First-principles data

monoclinic SbAs7 (Pm), substitutional Si impurity at the As site (SiAs) (site 7 of 7), 1 in every 28 substituted by PET-OMAD-S (machine-learned potential) (remark: doubtful: it includes the strain energy of another functional's geometry) => substitution energy 0.15 eV